RPBE predicts that LiLaZn₄Ge₄ in P4mm, No. 99 has a density of electronic states g(E) within roughly 0.2 eV on either side of the Fermi level of 0.190 states/eV per atom.

PBE gives ordered Si₀.₅Ge₀.₅ in P6̄m2, No. 187 a mean atomic volume of 22 Å³/atom.

HSE06 predicts that SnC in P6₃mc, No. 186 has a calculated bandgap of 1.8 eV.

PBEsol predicts that HgAs₂O₆ in P3̄1m, No. 162 has a lowest zone-centre optic mode frequency (negative when imaginary) of 98.17 cm^-1.

PET-OMat-S+D3(BJ) (machine-learned potential) gives GaSbSTe2 in R3m a mean atomic volume of 26 Å³/atom.

MACE-MPA-0 (machine-learned potential) gives GeHgSTe in P4/mmm, No. 123 an E_form of 0.0 eV atom⁻¹.

PBE predicts that Mo₂TaN₃ in P3̄m1, No. 164 (at 1.5 GPa) has a density of electronic states g(E) within roughly 0.2 eV on either side of the Fermi level of 0.515 states/eV per atom.

LDA predicts that cubic BaZrO3 in Pm-3m (+1% uniaxial strain along [111]) has a strain energy Es of 1.059 meV atom⁻¹ and a uniaxial normal stress (compression negative) of 2.333 GPa.